Calculated properties

Crystal, Space group, System, Functional, Remark, Result
amorphous-phase GeSe₂, -, "one H2 molecule, lowest-energy site in one cell, centered 3.56 Å from the nearest atom of the pristine glass, shortest contact H–Se 3.33 Å", rev-vdW-DF2 on r2SCAN+rVV10 geometries, not checked against measurements; a learned potential made the glass, "gas insertion energy E_ins (w.r.t. the free gas, negative for binding) -0.15 eV"
Ni₂Al₃, "P3̄m1, No. 164", "Li-on-Al substitution, most favorable crystallographically distinct site", r2SCAN meta-GGA, not checked against measurements, dissolution energy of Li with elemental bulk Li and Al as reference states 1.50 eV
Ti₂AlC, "P6₃/mmc, No. 194", Au-on-Al substitution, RPBE on r2SCAN geometries, not checked against measurements, dissolution energy of Au with elemental bulk Au and Al as reference states 0.30 eV
amorphous-phase LaAlO₃, -, "one Kr atom, lowest-energy site in one cell, centered 2.32 Å from the nearest atom of the pristine glass, shortest contact Kr–O 2.80 Å", rev-vdW-DF2 on r2SCAN+rVV10 geometries, not checked against measurements; a learned potential made the glass; the energy may include a settling of the glass, "gas insertion energy E_ins (w.r.t. the free gas, negative for binding) 0.94 eV"
TiAlN₂, "I4₁/amd, No. 141", "Fe-on-Al substitution, ordered alloy", PBEsol on r2SCAN geometries, not checked against measurements, dissolution energy of Fe with elemental bulk Fe and Al as reference states 2.15 eV
Ru₂Al₃, "I4/mmm, No. 139", "Bi-on-Ru substitution, element-rich limits at μ_i = μ_i(pure element) or where a vacancy formation energy reaches zero, other compounds neglected", PBEsol on r2SCAN geometries, not checked against measurements, "Bi impurity formation energy in the Ru-rich limit, referenced to bulk Bi 4.05 eV; Bi impurity formation energy in the Al-rich limit, referenced to bulk Bi 2.37 eV"
Nb₂N, "P3̄1m, No. 162", "V_N–Cl complex, minimum-energy N site, Cl bound to 6 Nb, vacancy formation energy included, Cl precursor HCl liberating H₂, N referenced to the pure element", RPBE on rescaled r2SCAN geometries, not checked against measurements, dissolution energy neglecting zero-point vibrations 5.85 eV; energy of solution corrected for zero-point vibrations using r2SCAN frequencies 5.87 eV
NiSi₂, "Fm3̄m, No. 225", "interstitial N atom, most favorable position, N surrounded by 2 Si and 1 Ni atoms, with respect to N in gaseous N₂", RPBE on rescaled r2SCAN geometries, not checked against measurements, dissolution energy neglecting zero-point vibrations 1.81 eV; energy of solution corrected for zero-point vibrations using r2SCAN frequencies 1.85 eV
TiSi₂, "Cmcm, No. 63", "Ru-on-Ti substitution, element-rich limits at μ_i = μ_i(pure element) or where a vacancy formation energy reaches zero, other compounds neglected", RPBE on r2SCAN geometries, not checked against measurements, "Ru impurity formation energy in the Ti-rich limit, referenced to bulk Ru 1.61 eV; Ru impurity formation energy in the Si-rich limit, referenced to bulk Ru 0.24 eV"
an extra Ti atom in amorphous Si2N2O, -, "charge +1, Fermi level at mid-gap, mean over cells' lowest sites", DD-PBE0 on r2SCAN geometries, not checked against measurements; a learned potential made the glass; the guest binds to a flaw of the glass in some cells; the glass settled further in some cells, solution energy relative to a free Ti atom -5.22 eV
Ti₅Si₃, "P6₃/mcm, No. 193", "interstitial Cl atom, energetically favored site, chlorine surrounded by 6 Ti, supplied by HCl decomposition giving off H₂", r2SCAN meta-GGA, not checked against measurements, dissolution energy neglecting zero-point vibrations -0.78 eV; dissolution energy including zero-point vibrational energy -0.77 eV
TaN, "P6̄2m, No. 189", "In-on-N substitution, element-rich limits at μ_i = μ_i(pure element) or where a vacancy formation energy reaches zero, other compounds neglected", r2SCAN meta-GGA, not checked against measurements; may not be converged with the cell's size, "In impurity formation energy in the Ta-rich limit, referenced to bulk In 9.44 eV; In impurity formation energy in the N-rich limit, referenced to bulk In 12.14 eV"